Computed values

Crystal & Space group & Case & Theory & Remark & Formation enthalpy [eV] \\
\hline
GaMgZn & #12 & neutral argon in an interstitial position ($\mathrm{Ar_{i}}$), 24-atom supercell, referenced to the pure elements & PBEsol & - & 4.1 \\
Nb$_{7}$Rh & #166 & neutral niobium vacancy ($\mathrm{V_{Nb}}$) (site 2 of 3), supercell size: 32 atoms, chemical potential limit: Rh-rich & PET-MAD-S 1.6 (machine-learned potential) & - & 2.0 \\
In$_{4}$Sn$_{5}$ & #139 & neutral tin vacancy ($\mathrm{V_{Sn}}$) (next to 8 In and 4 Sn), supercell size: 27 atoms, chemical potential limit: In-rich & BEEF-vdW & doubtful: it includes the strain energy of another functional's geometry & 0.2 \\
Nb$_{14}$WZn & #123 & neutral tungsten-on-niobium antisite defect ($\mathrm{W_{Nb}}$) (site 2 of 5), 32-atom supercell, referenced to the pure elements & PBEsol & - & 0.0 \\
Sc8CS4 & R-3m & neutral S vacancy (site 2 of 2), 26-atom cell, from the pure elements & PBEsol & - & 4.7 \\
As$_{2}$Ga$_{6}$PSb$_{3}$ & #8 & neutral antimony vacancy ($\mathrm{V_{Sb}}$) (site 2 of 3), 36-atom supercell, referenced to the pure elements & PET-OMat-S+D3(BJ) (machine-learned potential) & - & 2.4 \\
BiInTe3 & P-1 & neutral Bi vacancy, 30-atom cell, from the pure elements & LDA & - & 1.0 \\
Au$_{3}$PdZr$_{2}$ & #99 & neutral boron in an interstitial position ($\mathrm{B_{i}}$), 24-atom supercell, referenced to the pure elements & SevenNet-0 (machine-learned potential) & - & 0.1 \\
uranium borocarbide (UBC) & #63 & neutral native boron interstitial ($\mathrm{B_{i}}$), 24-atom supercell, referenced to the pure elements & PBEsol & - & 1.4 \\
AgCl$_{6}$Cs$_{2}$Pb & #87 & neutral silver-on-lead antisite defect ($\mathrm{Ag_{Pb}}$), 40-atom supercell, referenced to the pure elements & r²SCAN & doubtful & 2.5 \\
CdLaPd & #157 & neutral cadmium-on-lanthanum antisite defect ($\mathrm{Cd_{La}}$), 27-atom supercell, referenced to the pure elements & r2SCAN+SOC & doubtful: it includes the strain energy of another functional's geometry & 1.6 \\
RhZn$_{7}$ & #225 & neutral zinc vacancy ($\mathrm{V_{Zn}}$) (next to 12 Zn), supercell size: 32 atoms, chemical potential limit: Rh-rich & LDA & doubtful: it includes the strain energy of another functional's geometry & 0.1 \\
Pb$_{6}$SSe$_{3}$Te$_{2}$ & #99 & neutral sulfur-on-selenium antisite defect ($\mathrm{S_{Se}}$) (site 3 of 3), 24-atom supercell, referenced to the pure elements & HSE06 & - & 0.2 \\
Ni$_{6}$TaZn & #187 & neutral zinc-on-nickel antisite defect ($\mathrm{Zn_{Ni}}$) (site 1 of 2), 24-atom supercell, referenced to the pure elements & HSE06 & doubtful: it includes the strain energy of another functional's geometry & 0.1 \\
AlGa$_{3}$La$_{3}$ & #2 & neutral lanthanum vacancy ($\mathrm{V_{La}}$) (next to 2 Al, 6 Ga and 4 La), 28-atom supercell, referenced to the pure elements & r²SCAN & - & 2.6 \\
Sn7Ge5Si4 & P1 & neutral Si vacancy (next to 1 Si and 3 Sn), 32-atom cell, from the pure elements & PBEsol & - & 1.0 \\